{"compound": "R-3c Ga2O3(10-11) on Cmce Bi2TeO6(110)", "method": "r²SCAN+rVV10", "work of separation [J/m²]": 1.67, "shortest distance across [Å]": 1.89, "interface dipole [eV]": 0.483}
{"compound": "VTc (111) deposited on cubic HfO₂ (111)", "method": "r²SCAN+rVV10", "remark": "this method failed a lab check: work of separation", "work of separation [J/m²]": 1.88}
{"compound": "Li (100) deposited on RuO₂ (100), lattice match 3", "method": "r²SCAN+rVV10", "work of separation [J/m²]": 4.59, "shortest distance across [Å]": 1.78, "contact potential [eV]": -2.70}
{"compound": "CrSb (10-10) deposited on AuSn (10-10)", "method": "r²SCAN+rVV10", "work of separation [J/m²]": 1.78, "shortest distance across [Å]": 2.82, "contact potential [eV]": 0.537}
{"compound": "Mo (110) deposited on BaZnOS (110), lattice match 2", "method": "r²SCAN+rVV10", "remark": "this method failed a lab check: work of separation", "work of separation [J/m²]": 2.29}
{"compound": "P4/mmm TaRu(110) on P63mc InN(10-10)", "method": "r²SCAN+rVV10", "remark": "this method failed a lab check: work of separation", "work of separation [J/m²]": 3.85}
{"compound": "Cs₂PtC₂ (10-10) deposited on SrS (100)", "method": "r²SCAN+rVV10", "work of separation [J/m²]": 0.172, "shortest distance across [Å]": 3.63, "interface dipole [eV]": -0.211}
{"compound": "Fm-3m Cu(111) on R3m KBrO3(11-20), fit 2", "method": "r²SCAN+rVV10", "remark": "this method failed a lab check: work of separation", "work of separation [J/m²]": 1.18}
{"compound": "NiSb₂ (101) deposited on Dy (10-11)", "method": "r²SCAN+rVV10", "work of separation [J/m²]": 2.53, "shortest distance across [Å]": 2.95, "contact potential [eV]": 1.44}
{"compound": "Fd-3m Ca2Ta2O7(100) on I41/a CaWO4(001)", "method": "r²SCAN+rVV10", "work of separation [J/m²]": 1.25, "shortest distance across [Å]": 2.13, "interface dipole [eV]": -0.0696}
{"compound": "Ag(111) on YAlO3(100) (orthorhombic perovskite structure)", "method": "r²SCAN+rVV10", "remark": "this method failed a lab check: a work of adhesion's change between two substrates", "work of separation [J/m²]": 0.870, "work of adhesion (at most twice the metal's surface energy) [J/m²]": 0.872, "contact angle [degrees]": 107}
{"compound": "Fdd2 Ag2O3(010) on P-3m1 ZrSe2(0001)", "method": "r²SCAN+rVV10", "work of separation [J/m²]": 0.874, "shortest distance across [Å]": 1.81, "interface dipole [eV]": 1.16}
{"compound": "ε-GaSe (0001) deposited on hexagonal MoS₂ (0001)", "method": "r²SCAN+rVV10", "work of separation [J/m²]": 0.265, "shortest distance across [Å]": 3.54, "interface dipole [eV]": -0.0799}
{"compound": "ZrIr₃ (111) deposited on NbAu₂ (10-10)", "method": "r²SCAN+rVV10", "work of separation [J/m²]": 5.56, "shortest distance across [Å]": 2.62, "contact potential [eV]": 0.734}
{"compound": "P4/mmm PdHg(101) on Pbca HfO2(010)", "method": "r²SCAN+rVV10", "remark": "this method failed a lab check: work of separation", "work of separation [J/m²]": 0.871}
{"compound": "CdTe (110) deposited on HfS₂ (0001)", "method": "r²SCAN+rVV10", "work of separation [J/m²]": 0.190, "shortest distance across [Å]": 3.58, "interface dipole [eV]": -0.0707}